MgYPt2 (No. 225), (1 1 0) facet, 4.7 Å thin film / DFT-PBEsol / electronic density of states near the Fermi level (within about 0.2 eV) 0.429 states/eV per atom
RhPd8 (I4/mmm) / DFT-r2SCAN / electronic density of states near the Fermi level (within about 0.2 eV) 2.064 states/eV per atom
Ta3TiVC5 (No. 107), (1 1 0) facet, 4.4 Å thin film / DFT-r2SCAN / electronic density of states near the Fermi level (within about 0.2 eV) 0.395 states/eV per atom
Au3Sn4 (C2/m), (100) surface, 3.8 Å film / HSEsol / electronic density of states near the Fermi level (within about 0.2 eV) 0.545 states/eV per atom
Sr2PdIn2Sn4 (No. 139), (1 0 1) facet, 11.4 Å thin film / DFT-PBEsol / electronic density of states near the Fermi level (within about 0.2 eV) 0.518 states/eV per atom
Sc2NiGa (No. 123) / DFT-r2SCAN / electronic density of states near the Fermi level (within about 0.2 eV) 0.547 states/eV per atom / average band velocity magnitude at E_F 4.248 10⁵ m/s
Ca4Zn3In (No. 139), (1 0 0) facet, 13.0 Å thin film / N12 / electronic density of states near the Fermi level (within about 0.2 eV) 0.734 states/eV per atom
Ba3Zn4Ge2 (No. 12), (1 1 0) facet, 4.1 Å thin film / DFT-r2SCAN (remark: doubtful) / electronic density of states near the Fermi level (within about 0.2 eV) 0.360 states/eV per atom
MgAgZn2 (I-4m2) / DFT (LDA) / electronic density of states near the Fermi level (within about 0.2 eV) 0.247 states/eV per atom / average band velocity magnitude at E_F 11.14 10⁵ m/s
CaAg4ZnGa2 (No. 166), (10-10) facet, 6.4 Å thin film / DFT-PBEsol (remark: doubtful) / electronic density of states near the Fermi level (within about 0.2 eV) 0.386 states/eV per atom
BaSr3Zn2 (No. 99) / DFT-HSE06 / electronic density of states near the Fermi level (within about 0.2 eV) 0.721 states/eV per atom
IrInO4 (No. 109), (1 1 0) facet, 7.0 Å thin film / optB88-vdW / electronic density of states near the Fermi level (within about 0.2 eV) 0.711 states/eV per atom